Calculations on aqueous [SnF2(OH)4]²⁻ (octahedral, singlet) with B3LYP-D4/C-PCM with 12 explicit outer waters yield an average Sn–F bond length of 2.057 Å, a d_avg(Sn–OH) of 2.070 Å, a number of hydrogen bonds donated to outer-sphere water molecules of 4 and a number of H-bonds accepted from outer-shell waters of 10.